Calculated properties

SnMoSe₃Te (P3m1, #156) by rev-vdW-DF2 => density of states N(E) averaged over approximately EF ± 0.2 eV 0.289 states/eV per atom
TiCrCSi (R3m, #160) by r²SCAN => density of states N(E) averaged over approximately EF ± 0.2 eV 0.915 states/eV per atom, ⟨vF⟩ 2.438 10⁵ m/s
MoNi (P4/mmm, #123) by PBE => density of states N(E) averaged over approximately EF ± 0.2 eV 1.192 states/eV per atom, ⟨vF⟩ 3.670 10⁵ m/s, direction-averaged Drude plasma frequency 6.683 eV, in-plane Drude plasma frequency 7.119 eV, ωp ∥ c 5.711 eV, product of resistivity and electron mean free path, averaged over directions 5.560 10⁻¹⁶ Ω m²
RuW₇ (Im-3m, #229) by PBEsol => density of states N(E) averaged over approximately EF ± 0.2 eV 0.721 states/eV per atom
Zr₃O (P6₃22, #182) by LDA => density of states N(E) averaged over approximately EF ± 0.2 eV 0.735 states/eV per atom
δ2-molybdenum mononitride, +2.25% uniaxial strain along [0001] by PBE => density of states N(E) averaged over approximately EF ± 0.2 eV 0.518 states/eV per atom, ⟨vF⟩ 6.629 10⁵ m/s, uniaxial stress (tension positive) 14.63 GPa
Ti₂NbTa₂C₅ (R3m, #160), -2.25% uniaxial strain along [0001] by PBEsol => density of states N(E) averaged over approximately EF ± 0.2 eV 0.321 states/eV per atom, strain energy 7.922 meV atom⁻¹, uniaxial stress (tension positive) -10.56 GPa
Ac2ZnSn (Fm-3m), +1% biaxial strain in the (001) plane, other dimensions held by LDA => density of states N(E) averaged over approximately EF ± 0.2 eV 0.882 states/eV per atom, ⟨vF⟩ 3.677 10⁵ m/s, strain energy 1.985 meV atom⁻¹, average in-plane normal stress (+ tensile, − compressive) 1.087 GPa
NbS2, sheet, on the lattice of VS2 by PBE => density of states N(E) averaged over approximately EF ± 0.2 eV 0.807 states/eV per atom
ZrNbN2 (P4/mmm), -2.4% biaxial strain in the (110) plane by PBEsol => density of states N(E) averaged over approximately EF ± 0.2 eV 0.421 states/eV per atom, ⟨vF⟩ 8.487 10⁵ m/s
CuCoNi₂Al₄ (Pmmm, #47) by rVV10 => density of states N(E) averaged over approximately EF ± 0.2 eV 0.463 states/eV per atom
B2 ScPt by r²SCAN (remark: doubtful) => density of states N(E) averaged over approximately EF ± 0.2 eV 0.489 states/eV per atom, ⟨vF⟩ 8.818 10⁵ m/s